Computed values

We ran PBEsol on HSE06 geometries on Ga on Si's site next to interstitial Mn in diamond cubic Si (space group Fd-3m) (charge 0, spin 2, about Cs symmetry, nucleus: Si with 4 Si at 2.36 to 2.42 Å and 1 Mn at 2.74 Å, 2.74 Å from the atom with the most spin) (remark: the isotropic part lacks core polarization) and found that its isotropic HFCC of ²⁹Si is -2.69 MHz and its ²⁹Si anisotropic hyperfine parameter b (with A∥ = a + 2b) is -1.76 MHz.
When B on C's site next to N on C's site in 3C-SiC (space group F-43m) (3C polytype, charge +1, spin 1/2, about Cs symmetry, nucleus: Si with 3 C at 1.87 to 1.90 Å and 1 B at 1.98 Å, 1.98 Å from the atom with the most spin, mean of 2 alike) is calculated with r²SCAN on HSE06 geometries (remark: the isotropic part lacks core polarization), the isotropic HFCC of ²⁹Si is -16.5 MHz and the ²⁹Si anisotropic hyperfine parameter b (with A∥ = a + 2b) is -14.3 MHz.